Formula	Symmetry	Method	Energy relative to the Cmme structure [meV/atom]
cubic TiMo	Pm3̄m, cubic	EAM (force field)	71.24